First-principles data

According to r2SCAN+rVV10, the reaction Si-N + H2O → Si-OH + H-N of one molecule with one Si-N bond in amorphous Hf2Si2O5N2 (at one 1.69 Å bond picked for a low transition state, with the attacked Si bonded to 3 O and 1 N, and the leaving N to 1 Si and 3 Hf at angles of 95°, 97° and 138° to the bond, in the product) (remark: a learned potential made the glass; other bonds change too; the attacked bond doesn't fully break) has an interatomic distance from the attacked Si center to the leaving-group N of 1.76 Å, a Si–O distance (attacked atom to the molecule's O) of 1.78 Å, a distance of the transferred hydrogen atom from the molecule's oxygen atom of 2.42 Å and a N···H distance (leaving atom to transferred atom) of 1.04 Å.
At the r2SCAN+rVV10 level, the reaction Si-N + NH3 → Si-NH2 + H-N of one molecule with one Si-N bond in amorphous phase of Si2N2O (at one 1.76 Å bond picked for a low transition state, with the attacked Si bonded to 2 O and 2 N, and the leaving N to 3 Si at angles of 116° and 130° to the bond, with the molecule beside it, before it reacts) (remark: a learned potential made the glass) shows an interatomic distance from the attacked Si center to the leaving-group N of 1.88 Å, a Si–N distance (attacked atom to the molecule's N) of 1.83 Å, a distance of the transferred hydrogen atom from the molecule's nitrogen atom of 1.03 Å and a N···H distance (leaving atom to transferred atom) of 2.44 Å.
According to r2SCAN+rVV10, the reaction Si-N + HBr → Si-Br + H-N of one molecule with one Si-N bond in a-SiCN:H (39 at.% H, Si36N22C28H54) (at one 1.77 Å bond picked for a low transition state, with the attacked Si bonded to 1 H, 1 N and 2 C, and the leaving N to 1 H and 2 Si at angles of 114° and 121° to the bond, in the product) (remark: the glass is a bond-switching model) has an interatomic distance from the attacked Si center to the leaving-group N of 4.08 Å, a Si–Br distance (attacked atom to the molecule's Br) of 2.31 Å, a distance of the transferred hydrogen atom from the molecule's bromine atom of 2.76 Å and a N···H distance (leaving atom to transferred atom) of 1.02 Å.
At the r2SCAN+rVV10 level, the reaction Si-N + H2 → Si-H + H-N of one molecule with one Si-N bond in amorphous SiOCN with 11% H (modelled as Si40O40N18C10H14) (at one 1.73 Å bond picked as typical, with the attacked Si bonded to 2 O, 1 N and 1 C, and the leaving N to 3 Si at angles of 116° and 118° to the bond, in the product) (remark: the glass is a bond-switching model; the attacked bond doesn't fully break) shows an interatomic distance from the attacked Si center to the leaving-group N of 2.09 Å, a d(Si–H) between the attacked atom and the attacking atom from the molecule of 1.50 Å, an internuclear distance r between the attacking and transferred H atoms of the molecule of 3.20 Å and a N···H distance (leaving atom to transferred atom) of 1.03 Å.
At the r2SCAN+rVV10 level, the reaction Si-N + H2 → Si-H + H-N of one molecule with one Si-N bond in amorphous silicon nitride with excess silicon and 13 at.% incorporated H (SiN:H, simulated as Si52N56H16) (product of attack at the Si of one SiN4 unit, on a typical 1.71 Å bond whose leaving N was shared by 3 Si at 105° and 117° to it) (remark: the glass is a bond-switching model; the attacked bond doesn't fully break) shows an interatomic distance from the attacked Si center to the leaving-group N of 1.86 Å, a d(Si–H) between the attacked atom and the attacking atom from the molecule of 1.53 Å, an internuclear distance r between the attacking and transferred H atoms of the molecule of 2.29 Å and a N···H distance (leaving atom to transferred atom) of 1.03 Å.
At the r2SCAN+rVV10 level, the reaction Si-N + HF → Si-F + H-N of one molecule with one Si-N bond in amorphous SiBCN (hydrogen content 8 at.%, cell composition Si28B24N54C8H10) (at one 1.74 Å bond picked as typical, with the attacked Si bonded to 4 N, and the leaving N to 1 B and 2 Si at angles of 116° and 121° to the bond, in the product) (remark: the glass is a bond-switching model; other bonds change too; the attacked bond doesn't fully break) shows an interatomic distance from the attacked Si center to the leaving-group N of 1.93 Å, a Si–F distance (attacked atom to the molecule's F) of 1.68 Å, a distance of the transferred hydrogen atom from the molecule's fluorine atom of 3.37 Å and a N···H distance (leaving atom to transferred atom) of 1.07 Å.
According to r2SCAN+rVV10, the reaction Si-N + H2 → Si-H + H-N of one molecule with one Si-N bond in hydrogenated silicon nitride glass (SiN:H, H atomic fraction 20%) represented by Si44N62H26 (at one 1.78 Å bond picked for a low product, with the attacked Si bonded to 4 N, and the leaving N to 3 Si at angles of 124° and 124° to the bond, with the molecule beside it, before it reacts) (remark: the glass is a bond-switching model) has an interatomic distance from the attacked Si center to the leaving-group N of 1.78 Å, a d(Si–H) between the attacked atom and the attacking atom from the molecule of 3.57 Å, an internuclear distance r between the attacking and transferred H atoms of the molecule of 0.75 Å and a N···H distance (leaving atom to transferred atom) of 3.59 Å.
At the r2SCAN+rVV10 level, the reaction Si-N + NH3 → Si-NH2 + H-N of one molecule with one Si-N bond in hydrogenated amorphous silicon carbonitride (SiCN:H) with 21% H (modelled as Si46N32C26H28) (at one 1.73 Å bond picked as typical, with the attacked Si bonded to 1 H, 2 N and 1 C, and the leaving N to 3 Si at angles of 123° and 126° to the bond, with the molecule beside it, before it reacts) (remark: the glass is a bond-switching model; other bonds change too) shows an interatomic distance from the attacked Si center to the leaving-group N of 1.76 Å, a Si–N distance (attacked atom to the molecule's N) of 2.73 Å, a distance of the transferred hydrogen atom from the molecule's nitrogen atom of 1.03 Å and a N···H distance (leaving atom to transferred atom) of 1.81 Å.
According to r2SCAN+rVV10, the reaction Si-N + H2O → Si-OH + H-N of one molecule with one Si-N bond in amorphous phase of Si4O5N2 (at one 1.84 Å bond picked for a low transition state and for a low product, with the attacked Si bonded to 3 O and 1 N, and the leaving N to 3 Si at angles of 110° and 142° to the bond, at the transition state) (remark: a learned potential made the glass) has an interatomic distance from the attacked Si center to the leaving-group N of 2.22 Å, a Si–O distance (attacked atom to the molecule's O) of 1.85 Å, a distance of the transferred hydrogen atom from the molecule's oxygen atom of 0.98 Å and a N···H distance (leaving atom to transferred atom) of 2.16 Å.
According to r2SCAN+rVV10, the reaction Si-N + HF → Si-F + H-N of one molecule with one Si-N bond in amorphous phase of Si3N4 (post-reaction structure for one scissile bond (1.63 Å, chosen for a low TS), attacked Si center bound to 4 N, leaving-group N to 2 Si at 113° to the scissile bond) (remark: a learned potential made the glass; the molecule splits at another bond first; the attacked bond doesn't fully break) has an interatomic distance from the attacked Si center to the leaving-group N of 1.69 Å, a Si–F distance (attacked atom to the molecule's F) of 1.70 Å, a distance of the transferred hydrogen atom from the molecule's fluorine atom of 2.08 Å and a N···H distance (leaving atom to transferred atom) of 1.01 Å.